Simulation summary

Crystal, Case, Theory, Remark, "log10 of the equilibrium site occupancy (fraction of sites) by the intact molecule at 250 °C, neglecting reactions"
amorphous SiO2 with 4.1 OH per nm², "tetrakis(dimethylamido)zirconium adsorbed on a full inhibitor layer of (dimethylamino)trimethylsilane (bound by SiMe3(NMe2) + H* → SiC3H9* + C2H7N; 2.8 per nm²), 1.45 nm² cell, gas at 10 Pa", transition-state theory on ωB97M-V//r2SCAN+rVV10, not checked against measurements; one patch of a glass that a learned potential made; the slab has a lower form; with estimated vibrations, -7.4